formula	symmetry	system	functional	remark	result
MgYSc2Zn4	R-3m	-	SG4	-	electronic density of states near the Fermi level (within about 0.2 eV) 0.698 states/eV per atom
Sn$_3$Se$_4$	#12	-	GGA-PBEsol	-	electronic density of states near the Fermi level (within about 0.2 eV) 0.387 states/eV per atom; G$_{Hill}$ 13.76 GPa; Hill-averaged Young's modulus 37.30 GPa; Poisson's ratio (Voigt–Reuss–Hill average) 0.356; v$_L$ (polycrystal) 3.243 km s⁻¹; v$_t$ (polycrystal) 1.534 km s⁻¹
2H-niobium ditelluride	#194	-	LDA (VWN)	-	electronic density of states near the Fermi level (within about 0.2 eV) 0.930 states/eV per atom
SrMgAg2Zn2	P-3m1	(11-20) surface, 4.5 Å film	GGA-PBEsol	doubtful	electronic density of states near the Fermi level (within about 0.2 eV) 0.604 states/eV per atom
La$_2$Zn$_3$Al$_6$(10$\bar{1}$0) surface	#189	20.1 Å slab	r²SCAN+SOC	-	electronic density of states near the Fermi level (within about 0.2 eV) 0.417 states/eV per atom
PdIn$_4$	#125	-	DFT-LDA	-	electronic density of states near the Fermi level (within about 0.2 eV) 0.386 states/eV per atom
Ti$_3$Cu$_2$Ga	#123	-	optB86b-vdW	-	electronic density of states near the Fermi level (within about 0.2 eV) 1.024 states/eV per atom
SbSe	#12	2D form, 3L	rev-vdW-DF2	-	electronic density of states near the Fermi level (within about 0.2 eV) 0.109 states/eV per atom
Pd$_5$NiGeSi$_2$(010) surface	#38	22.5 Å slab	r²SCAN	-	electronic density of states near the Fermi level (within about 0.2 eV) 0.217 states/eV per atom
LaPtAuSi2	P4/nmm	(100) surface, 8.6 Å film	GGA-PBEsol	-	electronic density of states near the Fermi level (within about 0.2 eV) 0.574 states/eV per atom
YCu$_3$P$_2$(11$\bar{2}$0) surface	#164	7.9 Å slab	GGA-PBEsol	-	electronic density of states near the Fermi level (within about 0.2 eV) 0.125 states/eV per atom
LaSc2Ga2	I4/mmm	(100) surface, 6.6 Å film	r²SCAN	-	electronic density of states near the Fermi level (within about 0.2 eV) 1.304 states/eV per atom
Ti$_2$CSb	#194	-	DFT-LDA	-	electronic density of states near the Fermi level (within about 0.2 eV) 0.697 states/eV per atom
Hf$_2$Ru(101) surface	#123	12.3 Å slab	HSEsol	-	electronic density of states near the Fermi level (within about 0.2 eV) 0.551 states/eV per atom
La$_5$NiTe$_2$(100) surface	#55	4.0 Å slab	GGA-PBEsol	-	electronic density of states near the Fermi level (within about 0.2 eV) 1.570 states/eV per atom
Ta$_2$WMo$_2$(010) surface	#42	4.6 Å slab	r²SCAN+SOC	-	electronic density of states near the Fermi level (within about 0.2 eV) 1.122 states/eV per atom